r2SCAN+D3(BJ) gives phosphorus incorporated on the selenium sublattice (3-fold site) in Sb3Se4 (R-3m, rhombohedral) (substituted fraction x = 1/16) a near-Fermi-level density of states (DOS, window half-width ≈ 0.4 eV) of 0.354 states/eV per atom.
DFT (PBEsol) gives the neutral phosphorus vacancy (3-fold site) in Al3BN2P2 (P3m1, trigonal) (simulation box of 32 atoms) a near-Fermi-level density of states (DOS, window half-width ≈ 0.4 eV) of 0.130 states/eV per atom.
DFT (PBEsol) gives Ag substituting for In in ScRhCoIn (F-43m) (1 in 8) a near-Fermi-level density of states (DOS, window half-width ≈ 0.4 eV) of 0.611 states/eV per atom.
hybrid DFT (HSE06) predicts that copper incorporated on the gold sublattice in TiAu4Zn3 intermetallic (P4/mmm, tetragonal) (substituted fraction x = 1/16) has a near-Fermi-level density of states (DOS, window half-width ≈ 0.4 eV) of 0.367 states/eV per atom.
DFT (r2SCAN) predicts that W2Fe3P (tungsten iron phosphide) (P63/mmc, hexagonal) has a near-Fermi-level density of states (DOS, window half-width ≈ 0.4 eV) of 0.804 states/eV per atom, an electron spin polarization in an energy window around E_F of -17.38 % and a max. atomic spin moment m_s of 2.142 Bohr magnetons.
hybrid DFT (HSE06) gives Ca2Cu4ZnGe3 (P-4m2) a near-Fermi-level density of states (DOS, window half-width ≈ 0.4 eV) of 0.332 states/eV per atom.
DFT (r2SCAN) gives iridium incorporated on the cobalt sublattice (next to 8 Co, 2 Nb and 2 W) in TiNbWCo9 intermetallic (Amm2, orthorhombic) (substituted fraction x = 1/18) a near-Fermi-level density of states (DOS, window half-width ≈ 0.4 eV) of 0.805 states/eV per atom.
BEEF-vdW gives CuPd6AuSn4 intermetallic (P-3m1, trigonal) a near-Fermi-level density of states (DOS, window half-width ≈ 0.4 eV) of 0.367 states/eV per atom.
SCAN+rVV10 predicts that MoNbS2Se2 (Imm2, orthorhombic) has a near-Fermi-level density of states (DOS, window half-width ≈ 0.4 eV) of 0.347 states/eV per atom.
HISS predicts that a neutral N vacancy (site 2 of 2) in Ti3CN2 (P4/nmm) (48-atom cell) has a near-Fermi-level density of states (DOS, window half-width ≈ 0.4 eV) of 0.247 states/eV per atom.
DFT (PBEsol) predicts that the neutral niobium vacancy (site 1 of 5) in Nb14ZnSn intermetallic (P4/mmm, tetragonal) (simulation box of 32 atoms) has a near-Fermi-level density of states (DOS, window half-width ≈ 0.4 eV) of 1.015 states/eV per atom.
DFT (r2SCAN) gives silver incorporated on the palladium sublattice (site 1 of 3) in Pd4La2As3P (P-4m2, tetragonal) (substituted fraction x = 1/16) a near-Fermi-level density of states (DOS, window half-width ≈ 0.4 eV) of 0.348 states/eV per atom.
DFT (PBEsol) gives titanium incorporated on the molybdenum sublattice in MoFeGa intermetallic (P-62m, hexagonal) (substituted fraction x = 1/9) (remark: doubtful: the average over energy may be far from the value at the Fermi level itself, and can even change the other way) a near-Fermi-level density of states (DOS, window half-width ≈ 0.4 eV) of 0.531 states/eV per atom.
DFT (r2SCAN) gives platinum incorporated on the nickel sublattice (next to 8 Al and 6 Ni) in RuNi3Al4 intermetallic (P4/mmm, tetragonal) (substituted fraction x = 1/12) a near-Fermi-level density of states (DOS, window half-width ≈ 0.4 eV) of 0.402 states/eV per atom.
EV93 predicts that the neutral oxygen vacancy in BaSr2InO (barium strontium indium oxide) (P4/mmm, tetragonal) (simulation box of 30 atoms) has a near-Fermi-level density of states (DOS, window half-width ≈ 0.4 eV) of 0.726 states/eV per atom.
hybrid DFT (HSE06) gives boron incorporated on the carbon sublattice in Sc2RuAgC (scandium ruthenium silver carbide) (P4/mmm, tetragonal) (substituted fraction x = 1/6) a near-Fermi-level density of states (DOS, window half-width ≈ 0.4 eV) of 0.451 states/eV per atom.